Computed values

[r2SCAN] ScMgPt2 in No. 123: width of the energy window where the principal components of Re ε differ in sign = 0.10 eV, C* value in CIELAB colour space = 8, CIE 1976 lightness (L*) = 83, CIELAB red–green component = -1, b* value = 8, lowest plasma energy ħω_p over all polarisations = 2.38 eV
[LDA] SrPtCd in No. 189: formation enthalpy = -0.68 eV/atom
[r2SCAN+rVV10] TlPaOCl4 in C2/m: highest zone-centre vibrational wavenumber excluding the longitudinal-optical (LO) shift = 432 cm⁻¹, phonon frequency ω of the strongest Raman-active mode with 120 < ω < 400 cm⁻¹ = 313 cm⁻¹, Raman efficiency of the most intense line between 120 and 400 cm⁻¹ = 360.6 10⁻⁹ per cm and steradian, differential Raman cross-section per unit volume summed over all non-LO lines between 120 and 400 cm⁻¹ = 562.0 10⁻⁹ per cm and steradian, area of the most intense Raman band in the 120–400 cm⁻¹ range as a percentage of the full-spectrum area = 38 %
[r2SCAN, from the optical spectrum] CaZrPt2As2 in P63/mmc: free-carrier plasma frequency ωp = 3.16 eV
[r2SCAN, at 300 K with vibrations] YRhB4 in No. 65: mean atomic volume at room temperature (r²SCAN, lattice vibrations included) = 10.31 A^3/atom
[PBEsol] Pd5SnAs in No. 123: λ⟨ω²⟩ = 66 meV², ω_log = 11.5 meV
[r2SCAN] gamma-lithium iodate: theoretical density = 4.24 g/cm³, decomposition energy (negative if stable) = -64 meV/atom, cohesive energy per atom = 3.27 eV/atom [measured: LiIO3 (hexagonal, P63): density = 4.49 g/cm³ (298 K, X-ray density)]
[a fit to the RPA's screening (on r2SCAN's bands)] cristobalite-like boron phosphate: screening parameter = 1.47 Å⁻¹